compound & system & method & remark & result \\
\hline
surface-bound AlCl on the mixed Al/Ru-terminated (110) plane of RuAl & 1.01 nm² cell & RPBE//rev-vdW-DF2 & not checked against measurements; lies above a mixture of thinner and denser layers in rev-vdW-DF2 & average adsorption energy per adsorbate at a coverage of 2.0 nm⁻² (negative if bound) -2.80 eV; average adsorption energy per adsorbate at a coverage of 3.9 nm⁻² (negative if bound) -2.85 eV; average adsorption energy per adsorbate at a coverage of 5.9 nm⁻² (negative if bound) -2.84 eV \\
CH3 adlayer on the Al-terminated Ni2Al3 (10-11) facet & 1.21 nm² cell & optB88-vdW//rev-vdW-DF2 & not checked against measurements & average adsorption energy per adsorbate at a coverage of 10.8 nm⁻² (negative if bound) -1.93 eV \\
an adlayer of NH3 on Ir(100) & 1.19 nm² cell & rev-vdW-DF2 & at best metastable in rev-vdW-DF2; a forced packing, past saturation & average adsorption energy per adsorbate at a coverage of 8.4 nm⁻² (negative if bound) -0.53 eV \\
an adlayer of CH2CHCHCH2 on Rh(100) & 1.16 nm² cell & RPBE//rev-vdW-DF2 & - & average adsorption energy per adsorbate at a coverage of 0.9 nm⁻² (negative if bound) -1.38 eV; average adsorption energy per adsorbate at a coverage of 1.7 nm⁻² (negative if bound) -1.33 eV; average adsorption energy per adsorbate at a coverage of 2.6 nm⁻² (negative if bound) -1.16 eV; average adsorption energy per adsorbate at a coverage of 3.4 nm⁻² (negative if bound) -0.94 eV \\
adlayer of NO on aluminum-terminated ZrAl3(110) with the D0₂₃ structure & 1.47 nm² cell & rev-vdW-DF2 & not checked against measurements; the surface itself rearranges; at best metastable in rev-vdW-DF2 & average adsorption energy per adsorbate at a coverage of 4.1 nm⁻² (negative if bound) -3.04 eV; average adsorption energy per adsorbate at a coverage of 5.4 nm⁻² (negative if bound) -2.93 eV; average adsorption energy per adsorbate at a coverage of 7.5 nm⁻² (negative if bound) -2.72 eV \\